crystal, symmetry, case, method, highest filled level of the slab below the vacuum [eV], tensile surface stress averaged over directions [N/m]
Ba4IrO6, R-3c, "(02-21) surface plane, top layer half a plane of Ba2Ir, then O", DFT (r2SCAN), 2.07, 0.7
La3FeInS7, P6_3, "(10-10) surface plane, top layer S, then S and La", DFT (r2SCAN), 4.86, 1.3